When BaIr2Ge2 (I4/mmm) is calculated with r²SCAN, the unscreened Drude plasma frequency ħω_p is 3.09 eV, the minimum unscreened plasma energy over polarizations is 2.62 eV, the ħω of the lowest plasmon is 12.45 eV, the solar absorptance of an opaque sample is 52 %, the luminous transmittance of a 10 nm thick film is 34 % and the spectral width of the hyperbolic regime is 0.00 eV.

When KAgO (I4/mmm, No. 139) is calculated with r²SCAN shifted to the HSE06 gap, the refractive index n (λ → ∞) is 1.93, the electronic contribution to the dielectric constant is 3.72, the refractive index at 589 nm is 2.02, the birefringence Δn at long wavelengths is 0.156, the optical anisotropy Δn (589 nm) is 0.196 and the νd is 13.

When Sc2Mo2Ge2C (C2/m, No. 12) is calculated with r²SCAN, the Ge 4p orbital occupancy per atom is 3.0, the EF-referenced center of mass of the occupied Ge 4p partial DOS is -3.38 eV, the C 2p orbital occupancy per atom is 3.3 and the EF-referenced center of mass of the occupied C 2p partial DOS is -3.85 eV.

When K3Na3ZnF8 (R-3m, No. 166) is calculated with r²SCAN shifted to the HSE06 gap, the no(589 nm) is 1.37 and the refractive index along the c axis at 589 nm is 1.38.

We ran r²SCAN on NaNi2S3 (P-3m1, No. 164) and found that its ab-plane effective electron mass is 0.39 m₀.

When Ca3C3Se (P3m1, No. 156) is calculated with r²SCAN, the mean Ca Bader volume is 14.7 Å³, the mean C Bader volume is 20.0 Å³ and the mean Se Bader volume is 41.0 Å³.

When Pt5CdAs (P4/mmm, No. 123) is calculated with r²SCAN, the ⟨q_Bader⟩(Pt) is -0.25 e, the ⟨q_Bader⟩(Cd) is 0.79 e and the ⟨q_Bader⟩(As) is 0.47 e.

When K2PmYS4 (P2/m, No. 10) is calculated with r²SCAN+rVV10, the b-axis hole effective mass is 0.65 m₀, the hole effective mass along [100] is 0.66 m₀ and the hole effective mass mh* normal to the (001) plane is 3.5 m₀.

We ran r²SCAN+U on RbK2VF6 (P21/c, No. 14) and found that its electric field gradient Vzz at Rb is -3.48 ×10²¹ V/m², its EFG asymmetry parameter η at the Rb site is 0.59, its modulus of the rubidium nuclear quadrupole coupling e²Qq/h is 11.2 MHz, its position of the highest-frequency peak in the rubidium NQR spectrum is 5.94 MHz, its electric field gradient Vzz at K is 1.53 ×10²¹ V/m² and its EFG asymmetry parameter η at the K site is 0.95.

We ran r²SCAN+rVV10 on C26H48Cl2P2Pd (P1, No. 1) and found that its single-crystal elastic constant C11 is 17.0 GPa, its single-crystal elastic constant C12 is 9.7 GPa, its single-crystal elastic constant C13 is 9.0 GPa, its single-crystal elastic constant C22 is 18.2 GPa, its single-crystal elastic constant C23 is 9.6 GPa and its single-crystal elastic constant C33 is 20.6 GPa.

We ran r²SCAN on BaZn2GaSi (I4mm, No. 107) and found that its ⟨q_Bader⟩(Ba) is 1.20 e, its ⟨q_Bader⟩(Zn) is -0.02 e, its ⟨q_Bader⟩(Ga) is -0.39 e and its ⟨q_Bader⟩(Si) is -0.77 e.

We ran r²SCAN on Au5In3 (Cmcm, No. 63) and found that its volume is 20 Å3/atom.

When AgAlSiO4 (I-4) is calculated with r²SCAN, the B0 is 87 GPa.

When Ti4Co2Al5 (P2/m, No. 10) is calculated with r²SCAN, the volume is 15 Å3/atom.

When Zr2NiRh5 (Pbam, No. 55) is calculated with r²SCAN, the unscreened Drude plasma frequency ħω_p is 4.82 eV, the minimum unscreened plasma energy over polarizations is 4.49 eV, the ħω of the lowest plasmon is 9.94 eV, the solar absorptance of an opaque sample is 39 %, the luminous transmittance of a 10 nm thick film is 21 % and the spectral width of the hyperbolic regime is 0.00 eV.

We ran r²SCAN+rVV10 on C7H6ClFO3S (P21/c, No. 14) and found that its volume is 11 Å3/atom.